According to PBEsol ΔSCF on r2SCAN+rVV10 geometries, a C atom (bonded to H and 2 C) of intact adsorbed hexafluoroacetylacetone (enol) on fluorinated monoclinic HfO2(-111) with a surface F density of 18.3 × 10¹⁴ cm⁻² (coverage 0.76 per nm²) (remark: not checked against measurements; the surface is metastable, as it has a lower form; a bond of the surface opens) has a C 1s binding energy shift vs. C bound to H and 2 C in gaseous hexafluoroacetylacetone of -0.09 eV. According to LAK on r2SCAN geometries, an O atom (bonded to 2 In and 1 Ga; 3.30 Å from the defect) at an O vacancy (charge +2; the missing O was bonded to 1 In and 2 Ga; nearest metals In at 1.8 Å, Ga at 2.1 Å, Ga at 2.9 Å, Zn at 3.2 Å and Ga at 3.3 Å) in amorphous In-Ga-Zn oxide (In:Ga:Zn = 1:2:1) (remark: such values missed their lab check; a learned potential made the glass) has a ¹⁷O quadrupole coupling constant (C_Q) of 5.13 MHz. According to CCSD(T)//ωB97X-D3(BJ), the gas-phase dissociative electron attachment e⁻ + FeO(OH) → FeO⁻ + OH (remark: not checked against measurements; some of this molecule's thresholds have a large triples correction; a ground state's spin is unsure) has a thermochemical threshold E_th(0 K) of 2.61 eV. At the optB88-vdW//rev-vdW-DF2 level, the elementary step Cu(CH3CH(CH2)NC(CH3)NCH(CH3)CH3)* ⟶ Cu* + CH3CH(CH2)NC(CH3)NCH(CH3)CH3* on Al-terminated θ-phase CuAl2(001) (remark: the same calculation in rev-vdW-DF2 missed its lab check; the saddle has no imaginary mode on a rigid slab; the surface itself rearranges) shows an activation barrier relative to the adsorbed reactant of 0.60 eV. According to r2SCAN, Ni2ZnGe [Fm-3m] (remark: not checked against measurements) has a ρ₀λ product (constant mean free path approximation) of 7.18 ×10⁻¹⁶ Ω m². According to B2GP-PLYP-D3(BJ)//ωB97X-D3(BJ), the reaction GeH(NH2)(g) + e⁻ → Ge(NH2)⁻(g) + H(g) (remark: not checked against measurements) has a thermochemical threshold E_th(0 K) of 2.69 eV. According to r2SCAN+rVV10, copper cluster (n = 5) on a bare theta-phase TaN(0001) substrate with an tantalum-terminated surface (lowest form found, unreacted with the surface) (remark: this method missed its lab check; a larger cell may hold a lower, longer shape; the program warned about an electronic state; the slab's magnetism may be an artefact) has an E_b/n relative to isolated adatoms (positive = attractive) of 0.19 eV, a dissociation energy for loss of one atom as an isolated adatom of 0.34 eV, an E_form per atom (vs. bulk metal) of -0.23 eV, a per-atom atomisation energy of the adsorbed cluster into gas-phase atoms, leaving the clean slab of 4.36 eV and a fragmentation energy into adsorbed clusters of 3 and 2 atoms of 0.51 eV. According to detailed balance with unit sticking on optB88-vdW//rev-vdW-DF2, dmbd adsorbed on Ru(10-15) (dmbd: 2,3-dimethylbutadiene) (remark: the same calculation in rev-vdW-DF2 missed its lab check on binding energies) has a log10 k_des (s⁻¹) at 200 °C of -14.8, a log10 k_des (s⁻¹) at 300 °C of -9.1 and a log10 k_des (s⁻¹) at 400 °C of -5.1. At the r2SCAN level, ZrO2:Ge in the polar orthorhombic phase at 6.25% cation substitution, the dopants filling adjacent (010) cation planes in turn (stress-free, Zr30Ge2O64 cell) (remark: not checked against measurements; the polar phase is strongly distorted) shows a calculated energy gap (counting any defect levels) of 4.44 eV. According to ωB97M-V//ωB97X-D3(BJ), the dissociative (e,2e) reaction of gas-phase SbOF2 leading to neutral SbF2 and the O⁺ ion (remark: not checked against measurements) has a thermochemical threshold E_th(0 K) of 16.95 eV. At the HISS level, interstitial fluorine in amorphous indium gallium zinc oxide (In:Ga:Zn = 2:1:2) (at a site where it rests at charge -1 as a fluoride ion, with F bonded to Ga at 1.95 Å, Zn at 1.95 Å, Zn at 2.25 Å, Fermi level at the conduction band minimum, against ½F2) (remark: a learned potential made the glass; not checked against measurements; one site in one model; includes a lasting rearrangement of the glass) shows a charged-state formation energy (q = -1) of -2.96 eV. According to r2SCAN-D4//ωB97X-D3(BJ), the gas-phase dissociative ionization e⁻ + ZrCl2(OiPr) → ZrCl(OiPr)⁺ + Cl + 2 e⁻ (remark: not checked against measurements) has a thermochemical threshold E_th(0 K) of 11.65 eV. According to r2SCAN-D4//ωB97X-D3(BJ), the gas-phase ion-pair formation e⁻ + nacnac → CH3NC(CH3)CHCCH3⁻ + NMe⁺ (rearranged) + e⁻ (parent molecule: the neutral radical of the N,N'-dimethyl-2,4-pentanediiminato ligand) (remark: not checked against measurements) has a thermochemical threshold E_th(0 K) of 10.54 eV. At the HSE06 level, Zr adatom on freestanding monolayer 1T-ZrS2 (remark: such values missed their lab check) shows a (−/0) charge transition level above the VBM of 1.74 eV, a (−/0) charge transition level below the CBM of 0.32 eV, a charge-state transition energy E(0/-1) on the absolute vacuum scale of -5.37 eV, a (2−/−) charge transition level above the VBM of 2.09 eV, a (2−/−) charge transition level below the CBM of -0.03 eV and a charge-state transition energy E(-1/-2) on the absolute vacuum scale of -5.02 eV. At the binary-encounter-Bethe (BEB) theory on Hartree-Fock orbitals with an ωB97M-V threshold level, gaseous HfOBr (name: bromooxohafnium) (remark: not checked against measurements; Hartree-Fock's electronic state may differ from DFT's) shows a peak value of the total electron ionisation cross-section Q_ion of 9.72 Å² and an electron impact energy at maximum σ_ion of 68 eV. At the DD-RSH-CAM level, Zn_{i} in sinoite (disilicon dinitride oxide) (remark: a lower state may be missing; this method missed its lab check on levels) shows a PL FWHM (300 K, electron capture, initial charge +2) of 0.77 eV.